Simulation summary

crystal  symmetry  functional  result
In6Zr  Fm-3m, no. 225  r2SCAN  stiffness matrix element C11 96.7 GPa; stiffness matrix element C12 44.4 GPa; stiffness matrix element C44 23.2 GPa
Ti2C  P-3m1, no. 164  r2SCAN  stiffness matrix element C11 363 GPa; stiffness matrix element C12 67.1 GPa; stiffness matrix element C13 43.8 GPa; stiffness matrix element C33 275 GPa; stiffness matrix element C44 16.1 GPa; stiffness matrix element C14 -36.6 GPa
AgCuNa4As2  C2/m, no. 12  r2SCAN  stiffness matrix element C11 69.2 GPa; stiffness matrix element C12 8.5 GPa; stiffness matrix element C13 33.0 GPa; stiffness matrix element C22 68.7 GPa; stiffness matrix element C23 7.1 GPa; stiffness matrix element C33 67.3 GPa
In2ZrS3  P21/m  r²SCAN+rVV10  stiffness matrix element C11 37.3 GPa; stiffness matrix element C12 8.0 GPa; stiffness matrix element C13 21.2 GPa; stiffness matrix element C22 84.8 GPa; stiffness matrix element C23 13.3 GPa; stiffness matrix element C33 39.2 GPa
CuCa3Si3  C2/m, no. 12  r2SCAN  stiffness matrix element C44 53.6 GPa; stiffness matrix element C55 38.1 GPa; stiffness matrix element C66 44.2 GPa; stiffness matrix element C15 13.4 GPa; stiffness matrix element C25 -0.3 GPa; stiffness matrix element C35 13.4 GPa
CoMg3Y  P2_1/m, no. 11  r2SCAN  stiffness matrix element C44 5.9 GPa; stiffness matrix element C55 10.0 GPa; stiffness matrix element C66 31.8 GPa; stiffness matrix element C15 12.8 GPa; stiffness matrix element C25 -0.3 GPa; stiffness matrix element C35 -4.5 GPa
Zn3RuHf4  P4/mmm, no. 123  r2SCAN  stiffness matrix element C11 212 GPa; stiffness matrix element C12 111 GPa; stiffness matrix element C13 115 GPa; stiffness matrix element C33 177 GPa; stiffness matrix element C44 83.5 GPa; stiffness matrix element C66 92.4 GPa
SrIr3Si2  Imma  r2SCAN  stiffness matrix element C11 343 GPa; stiffness matrix element C12 124 GPa; stiffness matrix element C13 137 GPa; stiffness matrix element C22 318 GPa; stiffness matrix element C23 93.5 GPa; stiffness matrix element C33 311 GPa